Rh2HfY (space group P4/mmm) was studied in DFT (r2SCAN), where its unscreened free-carrier plasma energy ħω_p equals 5.20 eV, its smallest principal Drude plasma energy ħω_p equals 4.91 eV, its lowest plasmon energy equals 11.68 eV, its plasmonic FOM (−Re ε/Im ε) at 633 nm equals 0.04, its percentage of solar radiation absorbed by an opaque slab equals 44 % and its luminous transmittance T_lum for a 10 nm thin film equals 39 %.
Within r2SCAN+rVV10, Pb7PoBr12 (space group R-3) is found to have an E_f of -0.9 eV/atom.
Within DFT (r2SCAN), Al11Zr4Si (space group Pmmm) is found to have an average imaginary part of the interband relative permittivity (800–2500 nm) of 27.
RhCu2Al7 (space group P4/mnc) was studied in DFT (r2SCAN), where its R(450 nm) equals 66 %, its R(550 nm) equals 63 %, its R(633 nm) equals 61 % and its R(650 nm) equals 61 %.
Within DFT (r2SCAN), IrMgAsO6 (space group P-31c) is found to have a bulk elastic modulus of 145 GPa.
La2SbO (space group P4/nmm) was studied in r2SCAN+rVV10, where its unsigned quadrupole coupling constant (QCC) of O equals 0.452 MHz and its highest zero-field quadrupole resonance frequency of the O nuclei equals 0.136 MHz.
Within r2SCAN+rVV10, Bi2Ag2Ca (space group Cmcm) is found to have a Fermi-level density of states g(E_F) in the presence of SOC of 0.37 per eV per atom.
C22H36MnN6O12 (space group P-1) was studied in r2SCAN+rVV10, where its μ_Mn equals 4.23 μ_B.
Within DFT (r2SCAN), Au2PdRhBa6 (space group R3) is found to have an average Bader volume per Ba atom of 37.5 Å3, an average Bader volume per Rh atom of 44.5 Å3, an average Bader volume per Pd atom of 45.8 Å3 and an average Bader volume per Au atom of 47.6 Å3.
MnMgCl6 (space group C2) was studied in r2SCAN+U+rVV10, where its fully spin-polarised energy range at the top of the valence band equals 0.05 eV and its energy separation between the spin-up and spin-down conduction band minima equals 1.79 eV.
Within hybrid DFT (HSE06), Nb3WP6O24 (space group R3) is found to have a theoretical energy gap of 0.7 eV.
ordered Ba0.5Sr0.5Mg (space group Fm-3m) was studied in DFT (r2SCAN), where its Ba 5d PDOS at E_F (states/eV/Ba atom) equals 1.38 and its Sr 4d PDOS at E_F (states/eV/Sr atom) equals 0.89.
Ca3Cu4Al4 (space group I-43m) was studied in DFT (r2SCAN), where its V_zz(Ca) equals -3.07 ×10²¹ V/m², its Ca-site field-gradient asymmetry parameter equals 0.00, its unsigned quadrupole coupling constant (QCC) of Ca equals 3.03 MHz, its highest zero-field quadrupole resonance frequency of the Ca nuclei equals 0.649 MHz, its V_zz(Cu) equals -2.48 ×10²¹ V/m² and its Cu-site field-gradient asymmetry parameter equals 0.00.
Within DFT (r2SCAN), SrPd5Ag7 (space group Imm2) is found to have a V/N of 18 Å³/atom.
CuAsP (space group P21/c) was studied in DFT (r2SCAN), where its effective mass of holes in the b direction equals 0.35 m₀, its hole mass 8° off the ab-plane normal equals 0.60 m₀ and its m* of holes at 8° from the a-axis equals 0.92 m₀.
La3Ga5O12 (space group Ia-3d) was studied in DFT (r2SCAN), where its ΔE(VB1–VB2) equals 0.01 eV.